Computed values

Compound; Case; Functional; Remark; Result
free-standing rock-salt (Fm-3m) MgO(100) slab with 7 cation layers; 3-by-3 cell, both faces clean; LDA on r2SCAN+rVV10 geometries; not checked against measurements; "γ_surf (mean of both faces) 1.20 J m-2; energy relative to the bulk rock salt (Fm-3m) phase 187.2 meV per cation; absolute electrostatic potential energy difference between the vacuum regions on either side of the slab 0.00 eV"
tetragonal (P42/nmc) HfO2 with Al on 6.25% of the cation sites and compensating vacancies on 1.56% of the O sites; clamped to the polar phase's (111) plane at +3% biaxial strain, in its own lowest orientation, one quasi-random Hf30Al2O63 cell; DFT-LDA; "the same calculation in r2SCAN+rVV10 missed its lab check; the tetragonal cell is distorted, and is tetragonal only on average"; energy relative to the monoclinic film 40.1 meV per formula unit
vapor-phase conversion of ZrCl₄ and SiH₂I₂ into ZrCl₃I and SiH₂ClI by exchange of ligands; -; ωB97M-V//ωB97X-D3(BJ); not checked against measurements; "ΔH_rxn at 298 K 1.2 kJ/mol; ΔG of reaction at 100 °C and 1 bar -4.1 kJ/mol; ΔG of reaction at 200 °C and 1 bar -5.4 kJ/mol; ΔG of reaction at 300 °C and 1 bar -6.6 kJ/mol; ΔG of reaction at 400 °C and 1 bar -7.8 kJ/mol"
rutile titanium dioxide; V_O, charge 0, spin 1, about C1 symmetry, nucleus: O with 3 Ti at 1.87 to 2.00 Å, 4.04 Å from the atom with the most spin; HSE06 hybrid DFT; -; "principal component of A(¹⁷O) with the smallest absolute value 0.23 MHz; ¹⁷O A-tensor eigenvalue of intermediate magnitude 4.42 MHz; ¹⁷O HFC principal value A_ii (greatest in magnitude) 6.01 MHz; core-polarization contribution to the ¹⁷O isotropic hyperfine coupling constant -0.79 MHz"
SiH₂F₂ adsorbed on the Si-terminated (112) surface of tetragonal MoSi₂; -; rev-vdW-DF2; -; "F–Si bond length in the adsorbate 1.60 Å; Si–H bond length in the adsorbate 1.48 Å"
H₃PO₄-mediated Si–O bond cleavage of Si(OH)F₂-OH in water; microsolvated by 3 extra waters, 1 mol/L etchant, associative route; PBE0-D3(BJ)/SMD//B3LYP-D4; this method missed its lab check; ΔG(separated reactants → product complex) at 25 °C 9.3 kJ/mol
gas-phase reaction GaMe2(OiPr) + NH3 → GaMe(NH2)(OiPr) + CH4; -; transition-state theory on r2SCAN-D4//PBE0-D3(BJ); "not checked against measurements; the barrier from the reactants' complex may be much higher"; "base-10 logarithm of the per-molecule reaction rate in s⁻¹ at 200 °C and p(co-reactant) = 100 Pa -6.1; base-10 logarithm of the per-molecule reaction rate in s⁻¹ at 300 °C and p(co-reactant) = 100 Pa -4.6; base-10 logarithm of the per-molecule reaction rate in s⁻¹ at 400 °C and p(co-reactant) = 100 Pa -3.6"
decomposition of surface-bound AlHCl₂ to surface-bound AlHCl and chlorine adatom on W(110); -; harmonic transition-state theory on r2SCAN+rVV10//rev-vdW-DF2; the same calculation in rev-vdW-DF2 missed its lab check on barriers; "log10 of the rate constant of the forward reaction in s⁻¹ at 200 °C 12.5; log10 of the rate constant of the forward reaction in s⁻¹ at 300 °C 12.5; log10 of the rate constant of the forward reaction in s⁻¹ at 400 °C 12.5; log10 of the reverse reaction rate per site in s⁻¹ at unit coverages and 300 °C 8.8; log10 of the reactive sticking probability at 300 °C 0.0"